Simulation summary

Nb (110)/BaO-terminated cubic perovskite-structured BaTiO3 (001) interface
functional: r2SCAN+rVV10
remark: the interface didn't stay intact; this method failed a lab check: a work of adhesion's change between two substrates
work of separation W_sep: 1.10 J/m²
work of adhesion Wad (at most 2γ_metal): 1.10 J/m²
wetting angle θ: 124 °

amorphous Al0.5Ga0.5O1.09N0.27–Ge interface
functional: r2SCAN with hybrid band edges
remark: a learned potential made the glass; this method failed its lab check
barrier height for electrons going from Ge to Al0.5Ga0.5O1.09N0.27: 0.91 eV
barrier height for holes going from Ge to Al0.5Ga0.5O1.09N0.27: 3.332 eV

P-6m2 WN(10-10) on Fm-3m SnF3(100)
functional: r2SCAN+rVV10
shortest interfacial contact distance: 2.25 Å
interface dipole potential step ΔV: 0.09 eV

film of AuIn2 on Si (111)
functional: r2SCAN
interfacial energy: 0.70 J/m²